{"compound": "SrCaAuAl", "space_group": "Amm2", "system": "neutral Ca interstitial, 24-atom cell", "method": "DFT (LDA)", "density of states within about 0.4 eV of the Fermi level [states/eV per atom]": 0.631}